r²SCAN predicts that trigonal ordered Hg0.25Mg0.75Se0.75Te0.25 (#156) (biaxially strained by -1.2% in the (11-20) plane) has a strain energy of 1.620 meV/atom and a mean in-plane stress (negative in compression) of -0.742 GPa.
MS0 gives β-NaFeO2-type MgSiN2 (ε_biax = +1.6% in the (001) plane, all other strains zero) a strain energy of 7.093 meV/atom and a mean in-plane stress (negative in compression) of 7.169 GPa.